DFT results

rock salt AgCl | r2SCAN+rVV10 | density 5.72 g/cm³ | energy above competing phases -49 meV/atom | cohesive energy 2.91 eV/atom [experiment: density = 5.56 g/cm³ (single crystal, 293 K), cohesive energy = 127 kcal/mol]